DFT results

alpha-cristobalite SiO<sub>2</sub> (101) surface carrying 4.9 × 10¹⁴ single silanols/cm², band of the antisymmetric N-C stretch of CH3 bonded to N (mixed with the rock of CH3 bonded to N; the higher in wavenumber of 2 such; 2 modes per cell) at the reacting site after the step O-Mo(NMe2)3* → O-MoH(NMe2)2* + MeN=CH2 (earlier: Mo(NMe2)4 binds at O-H and loses NMe2 as HNMe2), 1.6 nm² cell
functional: r2SCAN+rVV10
remark: not checked against measurements; the product may have lower forms
absolute IR intensity A per cell (E-field perpendicular to the surface): 19 km/mol